crystal; system; functional; remark; result
polar o-phase (Pca21) HfO2 (010) film with 12 layers of metal ions and vacuum on both sides; c as the polar axis, unpassivated; r2SCAN+rVV10; not checked against measurements; "effective coordination number (ECN) in cation layer 1 from the surface, top and bottom averaged 5.4; effective coordination number (ECN) in cation layer 2 from the surface, top and bottom averaged 6.8; effective coordination number (ECN) in cation layer 3 from the surface, top and bottom averaged 6.9; effective coordination number (ECN) in cation layer 4 from the surface, top and bottom averaged 6.8; effective coordination number (ECN) in cation layer 5 from the surface, top and bottom averaged 6.8; effective coordination number (ECN) in cation layer 6 from the surface, top and bottom averaged 6.8"
a free-standing (112) film of 8 cation layers cut from tetragonal (P42/nmc) ZrO2; indexed on a 3.6 × 3.6 × 5.2 Å cell, with 1 H2O taken up on each face per 37 Å² cell; r2SCAN+rVV10; "not checked against measurements; it may have no barrier to the lower form; only metastable"; "effective coordination number (ECN) in cation layer 1 from the surface, top and bottom averaged 5.6; effective coordination number (ECN) in cation layer 2 from the surface, top and bottom averaged 6.05; effective coordination number (ECN) in cation layer 3 from the surface, top and bottom averaged 6.95; effective coordination number (ECN) in cation layer 4 from the surface, top and bottom averaged 6.5"
polar o-phase (Pca21) Hf0.5Zr0.5O2 (111) film with 5 layers of metal ions and vacuum on both sides; 2 × (F⁻ adsorbate on the positive side, substitutional F at an O site on the negative side) per 45 Å² cell, Hf and Zr occupying alternate planes, polar along c; r2SCAN+rVV10; "not checked against measurements; it may have no barrier to the lower form; only metastable"; "effective coordination number in cation layer 1, counted from the positively polarized surface 6.0; effective coordination number in cation layer 2, counted from the positively polarized surface 6.8; effective coordination number in cation layer 3, counted from the positively polarized surface 6.9; effective coordination number in cation layer 4, counted from the positively polarized surface 6.5; effective coordination number in cation layer 5, counted from the positively polarized surface 5.9"
a free-standing (110) film of 4 cation layers cut from rutile (P42/mnm) TiO2; 2×1 cell, with 4 H2O taken up on each face per 38 Å² cell; r2SCAN+rVV10; not checked against measurements; "effective coordination number (ECN) in cation layer 1 from the surface, top and bottom averaged 5.8; effective coordination number (ECN) in cation layer 2 from the surface, top and bottom averaged 5.9"